Computed values

The (101) face of ZrNiSi₂ (#129) was studied in DFT (r2SCAN), where its surface energy per unit area equals 1.85 J m-2. SrGe₄O₉ (#150) was studied in r²SCAN+U ΔSCF, scaled to measurement, where its estimated lowest 4f→5d absorption energy of Ce³⁺ equals 4.03 eV. The (010) face of MgZr₂N₃ (#62) was studied in DFT (r2SCAN), where its work function Φ equals 2.34 eV. YFe2O5 (P21/c) (element: O, u: Fe 1.5) was studied in r²SCAN+U with 1.5 eV on Fe, where its formation energy of a surface O vacancy equals 0.85 eV. Within DFT (r2SCAN), BaHf8C2N8 (P2/m) is found to have a D_calc of 10.78 g/cm^3, an energy relative to competing phases of 0 meV atom⁻¹, a cohesive energy per atom of 7.33 eV per atom and a density of states at the Fermi energy of 0.10 per eV per atom. MgZrF₆ (#14) was studied in DFT (r2SCAN), where its formation enthalpy equals -3.99 eV per atom. SrCuSi (P21/c) was studied in DFT (r2SCAN), where its formation enthalpy equals -0.36 eV per atom. Within harmonic phonons (r²SCAN+U, with PBEsol+U's Born charges), MnPO₄ (#15) is found to have a lowest ω_opt(Γ) (r2SCAN+U, < 0 if imaginary) of 145 cm^-1, a highest Γ-point phonon frequency without LO-TO splitting (r2SCAN+U) of 1134 cm^-1, a minimum phonon frequency over cell-doubling q-points calculated with r2SCAN+U (negative values indicate imaginary modes) of 88 cm^-1, a lowest phonon frequency ω_min in r2SCAN+U (negative if imaginary, otherwise set to 0) of 0 cm^-1, a highest lattice vibrational frequency from r2SCAN with a Hubbard U correction of 1156 cm^-1 and an average phonon frequency (r2SCAN+U) of 499 cm^-1. Within hybrid DFT (HSE06), BaCaTe₂ (#166) is found to have a calculated direct gap Eg^dir of 2.81 eV and a calculated band gap including spin-orbit coupling of 1.83 eV. Within r²SCANh, Zn₂₀Al₁₉As₁₈P₃S₂₀ (#8) is found to have a calculated band gap including spin-orbit coupling of 1.67 eV, a D_calc of 3.83 g/cm^3 and an energy relative to competing phases of 30 meV atom⁻¹. Within r²SCAN+rVV10, Li₂VF₆ (#148) is found to have a D_calc of 3.22 g/cm^3, an energy relative to competing phases of 52 meV atom⁻¹ and a cohesive energy per atom of 4.68 eV per atom. Within DFT-PBEsol, Pd₉Zn₉Si₂ (#14) is found to have a mean atomic volume of 14.3 Å3/atom. The (0001) face of Cu₂TiTeS₂ (#164) was studied in DFT (r2SCAN), where its surface energy per unit area equals 0.04 J m-2. MgPt₂Al (#225) was studied in DFT (r2SCAN), where its mean atomic volume equals 14.8 Å3/atom. The (001) face of WMoGa₂B₂ (#59) was studied in DFT (r2SCAN), where its work function Φ equals 3.97 eV. HfGa₇Sb₈ (#216) was studied in r²SCAN+rVV10, where its elastic shear modulus equals 22 GPa and its E equals 58 GPa. Ge₂SeS (#26) was studied in hybrid DFT (HSE06), where its net magnetic moment μ equals 0.00 μB/atom. Within DFT (r2SCAN), CdBeTe₂ (#33) is found to have a D_calc of 5.54 g/cm^3, an energy relative to competing phases of 22 meV atom⁻¹ and a cohesive energy per atom of 2.85 eV per atom. double perovskite Ca₂AlTaO₆ was studied in DFT (r2SCAN), where its D_calc equals 5.77 g/cm^3, its energy relative to competing phases equals -31 meV atom⁻¹ and its cohesive energy per atom equals 6.64 eV per atom. Within DFT (r2SCAN), HfZrOs₄Si₂ (#123) is found to have a net magnetic moment μ of 0.00 μB/atom. Within DFT (r2SCAN), Y₃Hf₂Ge₃ (#193) is found to have a formation enthalpy of -0.79 eV per atom. Ca₃FeAlSi₃O₁₂ (#206) was studied in r²SCAN+U, where its formation enthalpy equals -3.18 eV per atom. Within DFT (r2SCAN), the (101̄) face of AgIn(SO₄)₂ (#12) is found to have a surface energy per unit area of 0.39 J m-2. The (221) face of WSi (#198) was studied in DFT (r2SCAN), where its surface energy per unit area equals 2.57 J m-2. Mg₂AlSbO₆ (#146) was studied in DFT (r2SCAN), where its formation enthalpy equals -2.62 eV per atom. The (1110) surface of HfNi6Pt4ZnAl8 (I4/mmm) was studied in DFT (r2SCAN) (remark: on (1 1 10), C next to Hf, H to Hf and Pt), where its r2SCAN CH₄(g) dissociative chemisorption barrier equals 0.53 eV, its Ea(CH₄* dissociation, r2SCAN) equals 0.83 eV and its ETS for CH₄ dissociation in r2SCAN equals 0.53 eV. Within DFT (r2SCAN), ScSnSbO₆ (#102) is found to have an ionisation energy of a hydrogen-like donor of 37.3 meV, a donor Bohr radius of 15.1 Å and an effective static dielectric constant seen by a point charge of 12.7. BaMn₂Co₄As₄ (#139) was studied in DFT (r2SCAN), where its elastic shear modulus equals 46 GPa and its E equals 118 GPa. The (190) face of Zn₂GaO₂N (#36) was studied in DFT (r2SCAN), where its surface energy per unit area equals 1.42 J m-2. Within DFT (r2SCAN), Li3YPt2In2 (R-3m) is found to have a net magnetic moment μ of 0.00 μB/atom. CoNi (#166) was studied in DFT (r2SCAN), where its mean E_vac for a set of vacancies equals 1.73 eV. Within DFT (r2SCAN), the (100) face of Ti₂ReGa₅ (#123) (alternate slab termination) is found to have a work function Φ of 4.18 eV.